Silicon on the aluminum site (Si<sub>Al</sub>) (site 2 of 5) in Ga<sub>3</sub>Al<sub>5</sub>P<sub>5</sub>As<sub>3</sub> (Cm) (x_Si = 10%) was studied in DD-RSH-CAM, where its calculated max. energy gap near E<sub>F</sub> equals 1.616 eV and its calculated HOMO-LUMO gap equals 0.000 eV.

The (11-20) surface of SrRh<sub>2</sub>Zn (R-3m) (10.9 Å thin film) was studied in DFT-r2SCAN, where its average nearest-neighbor distance ⟨d<sub>NN</sub>⟩ equals 2.601 angstrom, its slab thickness between the outermost nuclei equals 8.944 angstrom and its closest atom–atom distance equals 2.482 angstrom.

Within optPBE-vdW, tellurium on the vanadium site (Te<sub>V</sub>) in orthorhombic V<sub>2</sub>O<sub>5</sub> (Pmmn) (substituted fraction x = 1/8) (remark: doubtful) is found to have a total spin moment per cell of 0.499 Bohr magnetons and a maximum atom-resolved spin moment of 0.090 Bohr magnetons.

The (110) surface of AuAlS<sub>2</sub> (P2/c) (9.4 Å thin film) was studied in DFT-r2SCAN, where its ionization energy equals 6.02 eV.

Nitrogen on the oxygen site (N<sub>O</sub>) (next to 4 Er) in Er<sub>2</sub>Sn<sub>2</sub>O<sub>7</sub> (Fd-3m) (substituted fraction x = 1/28) was studied in AK13, where its total spin moment per cell equals 25 Bohr magnetons and its maximum atom-resolved spin moment equals 2.894 Bohr magnetons.

Within PET-OMat-S+D3(BJ) (machine-learned potential), As substituting for Sb in SrCdSbBr (R-3m) (1 in 8) is found to have a substitution energy of -0.20 eV.

Within DFT (LDA), Cd substituting for Al in CaAlB3O7 (Cmme) (1 in 4) is found to have a total spin moment per cell of 1 Bohr magnetons and a maximum atom-resolved spin moment of 0.151 Bohr magnetons.

The (0001) surface of Pt7Pd2 (P-31m) (6.8 Å film) was studied in HISS, where its WF equals 6.18 eV.